[PBE] MgZnSc₄O₈ (space group F-43m): formation energy = -3.1 eV per atom
[rev-vdW-DF2] HgS (space group I4/mmm): formation energy = -0.1 eV per atom [measured: HgS (red, P3121): formation enthalpy -0.3014 eV/atom (298 K)]